BiI (space group Fm-3m) was studied in LDA (VWN) (remark: doubtful: it includes the strain energy of another functional's geometry), where its relative energy vs. the C2/m polymorph equals 502.9 meV per atom.

Within WC, ordered Mg0.5Zn0.5O (space group R-3m) (remark: doubtful: it includes the strain energy of another functional's geometry) is found to have a relative energy vs. the C2/m polymorph of 4.20 meV per atom.

Within LDA (VWN), LiCuO2 (space group P3m1) (remark: doubtful: it includes the strain energy of another functional's geometry) is found to have a relative energy vs. the C2/m polymorph of 152.2 meV per atom.

Within optB88-vdW, GaO3Sc (space group Pnma) (remark: doubtful: it includes the strain energy of another functional's geometry) is found to have a relative energy vs. the C2/m polymorph of -20.77 meV per atom.

AlTaO4 (space group Cmmm) was studied in r2SCAN+rVV10 (remark: doubtful: it includes the strain energy of another functional's geometry), where its relative energy vs. the C2/m polymorph equals 31.52 meV per atom.

α-Ga2O3 (space group R-3c) was studied in GGA-PBEsol, where its relative energy vs. the C2/m polymorph equals 8.70 meV per atom.

Within revTPSS, anatase TiO2 (space group I41/amd) (remark: doubtful: it includes the strain energy of another functional's geometry) is found to have a relative energy vs. the C2/m polymorph of -11.30 meV per atom.

ordered Hf0.5Zr0.5O2 (space group I4_1/a) was studied in GGA-PBE, where its relative energy vs. the C2/m polymorph equals -30.67 meV per atom.

Within AM05, NbO2 (space group I4_1/a) (remark: doubtful: it includes the strain energy of another functional's geometry) is found to have a relative energy vs. the C2/m polymorph of -28.04 meV per atom.